First-principles data

| Formula | System | Method | Remark | Result |
|---|---|---|---|---|
| the reaction MoO((CH3)3CN)* → Mo((CH3)3CN)* + O* on Mo(321) | - | harmonic transition-state theory on rev-vdW-DF2 | this method missed its lab check on barriers | log10(kf/s⁻¹) at 200 °C 3.3; log10(kf/s⁻¹) at 300 °C 5.0; log10(kf/s⁻¹) at 400 °C 6.3; common logarithm of the rate constant of the back reaction in s⁻¹ per site, at 300 °C and unit coverages 5.8 |
| the reaction CH3C(CH2)CHC(CH2)(CH3)O* → dmpd* + O* on Ru(10-15) | dmpd: 2,4-dimethylpentadienyl | harmonic transition-state theory on rev-vdW-DF2 | this method missed its lab check on barriers | log10(kf/s⁻¹) at 200 °C 7.1; log10(kf/s⁻¹) at 300 °C 8.2; log10(kf/s⁻¹) at 400 °C 9.0; common logarithm of the rate constant of the back reaction in s⁻¹ per site, at 300 °C and unit coverages -8.5 |
| N(CH₃)₂* → CH₃NCH₂* + H* on Rh(111) | - | harmonic transition-state theory on r2SCAN+rVV10//rev-vdW-DF2 | the same calculation in rev-vdW-DF2 missed its lab check on barriers; the slab's lower magnetic state isn't used | log10(kf/s⁻¹) at 200 °C 9.1; log10(kf/s⁻¹) at 300 °C 9.8; log10(kf/s⁻¹) at 400 °C 10.3; common logarithm of the rate constant of the back reaction in s⁻¹ per site, at 300 °C and unit coverages 6.1 |
| Zn(C₂H₅)(hfac)* → Zn(C₂H₅)* + hfac* on the Ir(111) surface | hfac: hexafluoroacetylacetonate | harmonic transition-state theory on optB88-vdW//rev-vdW-DF2 | the same calculation in rev-vdW-DF2 missed its lab check on barriers | log10(kf/s⁻¹) at 200 °C 9.6; log10(kf/s⁻¹) at 300 °C 10.3; log10(kf/s⁻¹) at 400 °C 10.8; common logarithm of the rate constant of the back reaction in s⁻¹ per site, at 300 °C and unit coverages 11.5; log10 of the probability of reaction per surface impingement from the gas at 300 °C 0.0 |
| AlHCl* → AlH* + Cl* on Cu(111) | - | harmonic transition-state theory on optB88-vdW//rev-vdW-DF2 | the same calculation in rev-vdW-DF2 missed its lab check on barriers | log10(kf/s⁻¹) at 200 °C 7.8; log10(kf/s⁻¹) at 300 °C 8.6; log10(kf/s⁻¹) at 400 °C 9.2; common logarithm of the rate constant of the back reaction in s⁻¹ per site, at 300 °C and unit coverages 12.1 |
| the reaction Al(CH3)2(Cp)* → Al(CH3)(Cp)* + CH3* on Al/Ni-terminated NiAl(110) | - | harmonic transition-state theory on rev-vdW-DF2 | this method missed its lab check on barriers | log10(kf/s⁻¹) at 200 °C 9.0; log10(kf/s⁻¹) at 300 °C 9.8; log10(kf/s⁻¹) at 400 °C 10.3; common logarithm of the rate constant of the back reaction in s⁻¹ per site, at 300 °C and unit coverages 10.7; log10 of the probability of reaction per surface impingement from the gas at 300 °C 0.0 |